First-principles data

Compound  Symmetry  Case  Method  Remark  Result  expt.
La4Al3GaO12  P-1  -  PBEsol  -  low-frequency dielectric constant 27.6  -
monoclinic HgZn2CdSeTe3  No. 8  -  PBEsol  doubtful: the gap is so narrow that the bands may be inverted  hole effective mass (harmonic mean over directions) 0.077 m_0  -
trigonal In2Au2MgSr  No. 164  -  r2SCAN+SOC  -  atomic volume 24.1 Å^3/atom  -
Co2AlSi  Fm-3m  -  vdW-DF2  -  net magnetization 0.29 Bohr magnetons per atom  -
cubic RuScCa2O6  No. 225  -  HSE06  not the ground state  atomic volume 12.2 Å^3/atom  -
hexagonal CuNiBaSi  No. 187  -  PET-OMat-S (machine-learned potential)  -  atomic volume 20.8 Å^3/atom  -
hexagonal Al5Mn  No. 189  +0.5% isotropic strain within the (0001) plane  vdW-DF3-opt1  -  atomic volume 14.3 Å^3/atom  -
Pd4Zn2CdSn  P4/mmm  -  GAM  -  atomic volume 16.7 Å^3/atom  -
tetragonal Ni2AuW  No. 119  -  HSE06  -  lowest optical phonon frequency at Γ (imaginary shown as negative) 121.2 cm^-1  -
V4ZnC2P  P-6m2  -  PBEsol  without LO-TO splitting  highest Γ-point phonon frequency 700 cm^-1  -
HfIrCu  Cmcm  +0.8% biaxial strain in the (010) plane  PET-OMat-S (machine-learned potential)  -  atomic volume 16.4 Å^3/atom  -
tetragonal ordered Ba0.5Ca0.5Mg  No. 123  -  MACE-MPA-0 (machine-learned potential)  -  E_f -0.03 eV/atom  -
hexagonal AlGaSc  No. 187  -  LDA  -  E_f -0.58 eV/atom  -
cadmium telluride  -  -  LAK  -  theoretical band-gap energy 1.34 eV  band gap = 1.44 eV (cubic, direct)
cubic WMgSrBaO6  No. 216  at 5 GPa  HSE06  -  theoretical minimum vertical band gap 4.472 eV  -
rhombohedral nickel stannate  No. 148  uniaxially strained by -2.25% along [11-20], zero transverse strain  PBEsol  -  theoretical band-gap energy 0.58 eV  -
tetragonal Pt2BaAs  No. 122  uniaxial strain ∥ [110]: -3%  PBEsol  -  theoretical band-gap energy 0.00 eV  -
orthorhombic HgCu2GeS2Te2  No. 42  under biaxial strain of +1.6% in the (010) plane, other dimensions fixed  PBEsol  -  near-Fermi-level density of states (DOS, window half-width ≈ 0.2 eV) 0.144 states/eV per atom; E_strain 5.140 meV per atom; mean in-plane stress (negative in compression) 2.086 GPa  -
rhombohedral ordered Mg0.75Zn0.25Se  No. 166  -  PBEsol  -  c13 39.73 GPa; c33 127.8 GPa; c44 40.67 GPa; Poisson's ratio (Hill) 0.252; aggregate compressional wave velocity VP 5.095 km s⁻¹; S-wave velocity of the polycrystalline material 2.934 km s⁻¹  -
rhombohedral Sn6AuNi5  No. 148  at 8 GPa  r2SCAN  without LO-TO splitting  highest Γ-point phonon frequency 285 cm^-1  -
monoclinic CaSrBaTeO6  No. 8  -  PBEsol  -  low-frequency dielectric constant 21.3  -
tetragonal InZn2Ti3  No. 123  -  r2SCAN  -  near-Fermi-level density of states (DOS, window half-width ≈ 0.2 eV) 1.007 states/eV per atom  -
rhombohedral Ga3InP2Sb2  No. 160  -  r2SCAN  -  lowest optical phonon frequency at Γ (imaginary shown as negative) 31.87 cm^-1  -
trigonal Ga2In2AsP3  No. 156  lattice parameters set to In2Al2AsP3 values  r2SCAN  -  lowest optical phonon frequency at Γ (imaginary shown as negative) 44.22 cm^-1  -